Q: What does transition-state theory on rev-vdW-DF2//r2SCAN+rVV10 give for benzotriazole adsorbed on methylated a-SiO$_2$ slab modeling SiOCH, bearing 2.8 Si-CH$_3$ groups and 1.4 OH groups per nm² (in-plane cell area 1.45 nm²) (remark: not checked against measurements; one patch of a glass that a learned potential made; the slab may have a lower form)?
A: The Arrhenius activation energy of molecular desorption at 250 °C is 0.80 eV, the log10(k$_{des}$/s⁻¹) for molecular desorption at 150 °C is 8.1, the log10(k$_{des}$/s⁻¹) for molecular desorption at 250 °C is 9.9, the log10(k$_{des}$/s⁻¹) for molecular desorption at 350 °C is 11.2 and the log10(k$_{des}$/s⁻¹) for molecular desorption at 450 °C is 12.0.